Substitutional bismuth on the tin site in tetragonal SnGeSi4 (I-4m2) (1 in 5) was studied in DFT (r2SCAN), where its lattice constant a equals 3.994 Å, its lattice constant c equals 17.17 Å, its mean distance from the doped site to its 4 nearest neighbours equals 2.665 Å and its change in volume per atom equals 0.476 %.

Substitutional lithium on the carbon site in cubic SiC2N4 (Pn-3m) (1 in 16) was studied in DFT-LDA, where its net spin moment of the cell equals 3 μB and its largest spin moment on one atom equals 1.278 μB.

monoclinic Ti3CuAl2 (001) (P2/m) (20.5 Å film) was studied in hybrid DFT (HSE06), where its work function equals 4.16 eV.

Within r2SCAN+D3(BJ), a neutral Zn vacancy in MgCdZnO3 (P63mc) (48-atom cell) is found to have a net spin moment of the cell of 1.975 μB and a largest spin moment on one atom of 0.488 μB.

The (010) surface of Sc2InAl2N5 (Imm2) (8.8 Å film) was studied in HSE12, where its electron affinity equals 1.72 eV.

monoclinic Ga3Al3SbP2As3 (Cm) was studied in DFT (PBEsol), where its density equals 4.244 g/cm³, its mean distance to the nearest neighbour equals 2.417 Å, its lattice constant a equals 6.940 Å, its lattice constant b equals 12.03 Å, its lattice constant c equals 6.939 Å and its β of the conventional cell equals 109.4 °.

Within rVV10, a two-dimensional structure of monoclinic palladium selenite (C2/m) (1 layer) is found to have a mean distance to the nearest neighbour of 1.808 Å, a height between the outermost atoms of 4.492 Å, a lattice constant a of 6.485 Å and a lattice constant b of 7.307 Å.

Within DFT (PBEsol), neutral oxygen in an interstitial position in orthorhombic ScCuZrSe4 (Imma) (28-atom cell, from the pure elements) is found to have a defect formation energy of -1.38 eV.

Within SG4, tetragonal TaNi2Al5 (100) (I4/mmm) (5.9 Å film) is found to have a work function of 4.40 eV.

Co substituting for Ru in YRuIn3 (Pm-3m) (1 in 6) was studied in SOGGA (remark: doubtful: it includes the strain energy of another functional's geometry), where its substitution energy equals 0.44 eV.

rhombohedral Sc2Hf2Co3 (0001) (R-3m) (14.0 Å film) was studied in hybrid DFT (HSE06), where its calculated band gap equals 0.00 eV.

Within DFT-LDA, a neutral vacancy on the zirconium sublattice in tetragonal ZrIrIn5 (P4/mmm) (28-atom cell) is found to have a density of states within about 0.4 eV of the Fermi level of 0.374 states/eV per atom.

Within hybrid DFT (HSE06), neutral selenium on the molybdenum site (next to 6 Se) in monoclinic Ta2Mo2Se7Te (Pm) (24-atom cell) is found to have a density of states within about 0.4 eV of the Fermi level of 0.326 states/eV per atom.

Within hybrid DFT (HSE06), orthorhombic ZrTaAu8 (Cmmm) is found to have a density of states within about 0.4 eV of the Fermi level of 0.420 states/eV per atom.

Neutral titanium on the hafnium site in cubic HfTiAl4 (F-43m) (48-atom cell) was studied in r2SCAN+SOC, where its density of states within about 0.4 eV of the Fermi level equals 0.382 states/eV per atom.

A neutral vacancy on the calcium sublattice in hexagonal CaRh3GaGe (P-6m2) (36-atom cell) was studied in DFT (r2SCAN), where its density of states within about 0.4 eV of the Fermi level equals 0.487 states/eV per atom.

tetragonal TiVAl2 (I4/mmm) was studied in DFT (PBEsol), where its energy of formation equals -0.31 eV per atom.

Within DFT (PBEsol), Ge substituting for In (site 4 of 6) in In6AlSb7 (Cm) (1 in 18) (remark: doubtful) is found to have a substitution energy of 0.87 eV.

Within DFT (PBEsol), the (110) surface of RhPt4 (I4/m) (13.1 Å film) is found to have a calculated band gap of 0.00 eV.

Within r2SCAN+D3(BJ)-ATM, tetragonal Sc2MoO6 (P4_2/mnm) is found to have a hole mass (harmonic mean over directions) of 2.192 m_e.

Within DFT (r2SCAN), Zn3CdHg2O6 (Cm) is found to have an energy of formation of -1.08 eV per atom.

Within DFT (PBEsol), substitutional sulfur on the nitrogen site in antiperovskite Cr3PtN (1 in 8) (remark: doubtful) is found to have a lattice constant a of 3.827 Å, a mean distance from the doped site to its 6 nearest neighbours of 2.163 Å and a change in volume per atom of 3.141 %.

A neutral Ti vacancy (site 1 of 2) in Ti3SiO8 (P2/m) (48-atom cell) was studied in DFT (r2SCAN), where its mean outward shift of the defect site's first shell of neighbours equals 0.133 Å and its largest shift of a host atom equals 0.266 Å.

A neutral Zn-on-Au antisite in IrAu2Zn5 (C2/m) (32-atom cell) was studied in DFT (r2SCAN), where its density of states within about 0.4 eV of the Fermi level equals 0.272 states/eV per atom.